DFT results

[PBEsol] intermetallic Ti2MnCo (Fm-3m, #225), tungsten atom occupying a titanium lattice site (W_Ti), 1/16 substitution (remark: doubtful): net spin moment of the cell = 1.924 μB
[PET-OMAD-S (machine-learned potential)] Hf2Zr2CN3 (P-6m2), neutral N-on-C antisite, 32-atom cell, from the pure elements: defect formation energy = -2.40 eV
[HSE06] hafnium tin sulfide (HfSnS4) (C2/m, #12), free-standing 2D crystal, layer number N = 1: computed band gap = 1.12 eV
[r2SCAN] intermetallic Au2CuSn3 (P63/mcm, #193), silver atom occupying a copper lattice site (Ag_Cu), dopant: Ag, 25%: density of states within about 0.4 eV of the Fermi level = 0.336 states/eV per atom
[PBEsol] ordered In0.4Ga0.6Sb (Imm2, #44): bulk modulus = 47 GPa
[PBEsol] intermetallic LiPd7 (Fm-3m, #225), neutral lithium-site vacancy (V_Li), 32 atoms per supercell (remark: doubtful): density of states within about 0.4 eV of the Fermi level = 1.204 states/eV per atom
[optB88-vdW] IrAsI (P3m1, #156), free-standing 2D crystal, 4-layer-thick film (remark: doubtful): work function = 4.44 eV
[PBE] intermetallic YSc (P-6m2, #187), (11-20) face, slab thickness = 6.9 Å: density of states within about 0.2 eV of the Fermi level = 1.754 states/eV per atom
[SCAN] In2Ga4P3As3 (Cm): volume = 23.1 Å³ per atom
[PBE] intermetallic CuInAl, (110)-oriented slab, ca. 9 Å thick: lattice constant a = 4.310 Å, lattice constant b = 6.096 Å, mean distance to the nearest neighbour = 2.621 Å, height between the outermost atoms = 7.081 Å
[PBEsol] strontium hafnium cadmium antimonide (SrHfCd4Sb4) (P2/m, #10): density of states within about 0.4 eV of the Fermi level = 0.381 states/eV per atom
[r2SCAN] alpha-hafnium, neutral hydrogen at an interstitial site (H_i), 36-atom cell, μ_i = μ_i(pure element) (remark: doubtful: it includes the strain energy of another functional's geometry): defect formation energy = -0.45 eV
[LAK] intermetallic LiAg (I41/amd, #141): density of states within about 0.4 eV of the Fermi level = 0.293 states/eV per atom
[SCAN] Sc6GaTe2 (P-62m): density of states within about 0.4 eV of the Fermi level = 0.990 states/eV per atom
[SevenNet-0 (machine-learned potential)] molybdenum disulphide, neutral molybdenum-site vacancy (V_Mo) in a sheet, in the sulfur-rich limit, using a cell of 36 atoms: defect formation energy = 2.40 eV
[PBEsol] Cd4Se3S (P-43m): volume = 27.3 Å³ per atom
[PBE] strontium nitride fluoride (R-3m, #166) (remark: without LO-TO splitting): top optical phonon = 415 cm⁻¹
[PBEsol] SrAl4 (I4/mmm): energy of formation = -0.22 eV per atom
[PBEsol] Si2CGe (R3m, #160), (11-20) face, slab thickness = 8.4 Å: mean distance to the nearest neighbour = 2.018 Å, distance between the film's outermost nuclei = 8.273 Å, shortest distance between two atoms = 1.831 Å
[HSE06] ordered K0.5Na0.5H (P4/mmm, #123): computed band gap = 3.47 eV
[revPBE] ordered Hf0.5Ti0.5Si (Pmn21, #31), (100) face, slab thickness = 7.4 Å: density of states within about 0.2 eV of the Fermi level = 0.584 states/eV per atom
[r2SCAN] 2H-aluminum phosphide, (10-10) face, slab thickness = 16.7 Å: mean distance to the nearest neighbour = 2.335 Å, distance between the film's outermost nuclei = 14.84 Å, shortest distance between two atoms = 2.241 Å
[LAK] ordered Ga0.6Al0.4As0.4Sb0.6 (Cm, #8), neutral aluminum-site vacancy (V_Al) (next to 3 As and 1 Sb), 30 atoms per supercell: computed widest gap near the Fermi level = 0.507 eV, computed gap between filled and empty levels = 0.000 eV
[PET-OMat-S (machine-learned potential)] cobalt nickel silicide (Co3NiSi8) (Cmmm, #65), neutral silicon-on-cobalt antisite (Si_Co) (site 2 of 2), 24-atom cell, μ_i = μ_i(pure element): defect formation energy = 3.07 eV